First-principles data

Calculations on an α-In2Se3-type In2S3 bilayer with AcBbA BcCaB stacking and the fourfold-coordinated cations of both layers next to the interface (under a vertical pressure of 4 GPa, sites lettered from the bottom, anions in capitals) with rev-vdW-DF2 (remark: not checked against measurements; a layer's own planes slip at some shifts, so it may keep its form only by symmetry) yield a valence band maximum relative to the vacuum above of -7.222 eV and a conduction band minimum relative to the vacuum above of -6.297 eV. Calculations on a Si DB backed by three C atoms near the interface of SiO2 with the polar faces of 4H-SiC, interface model 3 (0.6 Å into the 4H-SiC from interface 1, the Si face, (0001), of 4H-SiC against SiO2, total charge 0, reaction: Si• + HCl → Si-Cl + H) with LC-ωPBE (remark: one path at one site in one model; the released atom ends up bonded, not free; not checked against measurements) yield a forward barrier of 0.60 eV, a reverse barrier of 3.37 eV and a reaction energy (final less initial state) of -2.78 eV. Calculations on an O atom (bonded to C, and to Al of the surface) of intact adsorbed hexafluoroacetylacetone (enol) on bare AlN(10-10) (coverage 1.08 per nm²) with PBEsol ΔSCF on r²SCAN+rVV10 geometries (remark: its lab check passed, but had no case like this; at best metastable, as a reacted form is lower) yield a core-level O 1s binding energy (from the vacuum level of the adsorbate-free surface, calibrated to one measured line) of 536.88 eV. Calculations on the reaction Ru(acac)3* + O* → Ru(CH3C(O)CHC(CH2)O)(acac)2* + OH* on Ru(10-15) precovered with 5.9 O per nm² (1.69 nm² cell, acac: acetylacetonate) with RPBE//rev-vdW-DF2 (remark: the layer rearranges into a higher form than its reference, and a lower one may exist; the search may have missed a lower arrangement of the layer; the clean surface's cell may differ in width) yield an energy of the transition state less that on the clean surface, both relative to the gas of 3.10 eV. Calculations on the reaction Sc(Me-amd)Cp2* → Sc(Me-amd)(Cp)* + (Cp)* on Al/Sc-terminated Al3Sc(111) precovered with 6.9 H per nm² (2.03 nm² cell, Me-amd: N,N'-dimethylacetamidinate) with harmonic transition-state theory on optB88-vdW//rev-vdW-DF2 (remark: the same calculation in rev-vdW-DF2 missed its lab check on clean surfaces' barriers; the search may have missed a lower arrangement of the layer; the barrier may be far too high, as the top wasn't joined to the reactant; no saddle, as the path falls straight to the products; may be too fast, as any rise to the separated fragments isn't counted) yield a log10 of the forward rate constant in s⁻¹ (200 °C) of 3.8, a log10 of the forward rate constant in s⁻¹ (300 °C) of 5.1 and a log10 of the forward rate constant in s⁻¹ (400 °C) of 5.9. With r²SCAN with a full core hole, we obtain for an O atom (of a hydroxyl; neighbours Ga at 1.85 Å (which has 4 O), In at 2.15 Å (6 O); H at 0.974 Å; 0.97 Å from the defect) at interstitial H (charge +1; as a hydroxyl; nearest metals Ga at 2.4 Å, In at 2.6 Å, In at 2.7 Å, In at 3.0 Å and Ga at 3.1 Å) in amorphous In-Ga oxide (In:Ga = 1:2) (1 eV broadening, energy scale calibrated to ZnO's measured peak) (remark: such values missed their lab check; a learned potential made the glass) an onset of the O K-edge absorption (where the cross-section reaches 0.25 Mb) of 534.01 eV, a centroid of the O K-edge absorption (over 528 to 548 eV) of 539.50 eV and a peak energy of the O K-edge absorption (the only peak) of 537.8 eV. Calculations on the wet-etch step in which aqueous HF2⁻ breaks the Ge-O bond of the GeO cluster model Ge(OH)-OGeOH (3 further explicit waters, etchant at 1 mol/L, an alternative to the lowest path found, associative path) with PBE0-D3(BJ)/SMD//B3LYP-D4 (remark: this method missed its lab check; rough, as a constrained structure stands in for a saddle) yield a Gibbs energy barrier at 25 °C (largest rise from the reactants or any minimum reached first) of 64.2 kJ/mol. With r2SCAN, we obtain for oxygen vacancy with incorporated hydrogen near the interface between amorphous Al2O3 and the amorphous InGaZnO4 beneath it (2.5 Å into the amorphous InGaZnO4 from interface 2) (remark: one site in one model; the defect moves or rebonds away from this site; a lower state of another sort isn't counted; a lower structure may be missing; the passivant doesn't stay bonded at the defect; includes a wider rearrangement of the stack; not checked against measurements) a binding energy (positive if bound) relative to a free H atom (Fermi level at the VBM of amorphous InGaZnO4) of 4.18 eV, a binding energy (positive if bound) relative to a free H atom (Fermi level at mid-gap of amorphous InGaZnO4) of 3.43 eV and a binding energy (positive if bound) relative to a free H atom (Fermi level at the CBM of amorphous InGaZnO4) of 2.67 eV. Calculations on a cadmium–iron defect pair (Cd_{Ga}–Fe_{Ga}) in wurtzite GaN [P63mc] (charge 0, spin 2, about C1 symmetry) with HSE06 yield a net spin on all the Cd atoms of -0.01 electrons, a net spin on all the Fe atoms of 3.81 electrons, a net spin on all the Ga atoms of 0.12 electrons and a net spin on all the N atoms of 0.08 electrons. With r²SCAN+rVV10, we obtain for H2O2 adsorbed on bare bixbyite-structured Y2O3(111) (coverage 0.52 per nm², intact) (remark: at best metastable, as a reacted form is lower in r2SCAN+rVV10) an adsorption energy (negative if bound) of -1.37 eV. Calculations on Si on Nb's site in amorphous Ni60Nb40 (mean over sites) with r2SCAN (remark: not checked against measurements; a learned potential made the glass; only 1 site gave a value; sites were chosen for an easy hop of the host's atom) yield a barrier to hop into a neighbouring Nb vacancy of 0.19 eV. Calculations on Gd-doped monoclinic ZrO2 (P21/c) with Gd on 12.5% of cation sites and charge-compensating vacancies on 3.12% of O sites (clamped to the polar phase's (001) plane at 0% biaxial strain, in its own lowest orientation, one quasi-random Zr28Gd4O62 cell) with PBEsol (remark: not checked against measurements; a more distorted form of the stress-free polar phase is lower) yield an energy relative to the polar Pca21 film of -32.3 meV per formula unit. With rev-vdW-DF2, we obtain for the elementary step Rh(CH2CHCH2)3* → Rh(CH2CHCH2)2* + CH2CHCH2* on Rh(111) at an H precoverage of 5.1 nm⁻² (1.57 nm² cell) (remark: this method missed its lab check on clean surfaces' barriers; DFT didn't follow the whole path) an energy of the transition state relative to the gas-phase reactant of -2.34 eV. With r²SCAN with HSE06 band edges, we obtain for Re on Zr's site in HfZrO4 [P21] (an ordered alloy) a zero phonon line (hole capture at charge 0) of 3.07 eV, a relaxation energy (hole capture at charge 0) of 1.22 eV, a mean phonon energy (hole capture at charge 0) of 59 meV, a lower bound on the Huang Rhys factor (hole capture at charge 0) of 20.7, a classical barrier to nonradiative capture (hole capture at charge 0) of 0.71 eV and an emission width at 300 K (hole capture at charge 0) of 0.70 eV. With HSE06 on r²SCAN geometries, we obtain for an O atom (bonded to 1 In, 1 Ga and 1 Zn; 2.47 Å from the defect) at interstitial H (charge -1; as H on metal; nearest metals Zn at 1.6 Å, Ga at 1.7 Å, Zn at 3.0 Å, Ga at 3.2 Å and In at 3.3 Å) in amorphous InGaZnO4 (cooled at 3 K/ps) (remark: such values missed their lab check; a learned potential made the glass; usually not the lowest form at this charge) a quadrupole coupling C_Q of ¹⁷O of 3.22 MHz. Calculations on the etch step (*N)SiF3 + Cl(g) → *N• + SiClF3(g) (Cl• breaking the last Si-N back bond, from the Si side; once the site has reacted with 2 HF) on amorphous Si3N4 with 4.3 F and 4.3 NH per nm² (at a site where one Si atom starts bonded to F at 1.57, F at 1.58, F at 1.58, N at 1.67 Å, 1.16 nm² cell) with r²SCAN+rVV10 (remark: not checked against measurements; its edge-sharing tetrahedra may be unusually reactive; one patch of a glass that a learned potential made; one site of one small amorphous model; the product is barely a minimum; the surface is metastable, as it has a lower form) yield a desorption energy of the gaseous product of 0.47 eV.